Simulation summary

Crystal	Symmetry	Method	Remark	Fermi surface area summed over both spins [Å⁻²]	Mean Fermi velocity [×10⁵ m/s]	Density of states at the Fermi level [states/(eV atom)]
Heusler LuCu₂In	-	RPBE	not checked against measurements	22.2	7.63	0.372
C15 TiCr₂	-	r2SCAN	not checked against measurements	23.1	4.73	0.457
body-centered cubic V	-	RPBE	not checked against measurements	85.2	4.51	1.84
LiRhGa2	Fm-3m	PBEsol	not checked against measurements	38.3	9.01	0.373
hexagonal Re₃N	No. 187	TASK	not checked against measurements	35.8	7.09	0.396
cubic YMgCu₄	No. 216	r2SCAN	not checked against measurements	23.2	5.87	0.395
half-Heusler MgPtSb	-	HSE06	not checked against measurements	26.7	10.4	0.357
B2 PdCu	Pm-3m	TASK	not checked against measurements	28.6	8.27	0.448
CrB-type YSi	No. 63	RPBE	not checked against measurements	17.2	4.77	0.530
tetragonal ScCu₂Si₂	No. 139	r2SCAN	not checked against measurements	16.6	7.74	0.202
palladosilicide (Pd₂Si)	-	r2SCAN	not checked against measurements	16.4	7.75	0.192
hexagonal Au₂InGa₂	No. 194	LAK	not checked against measurements	24.4	11.1	0.304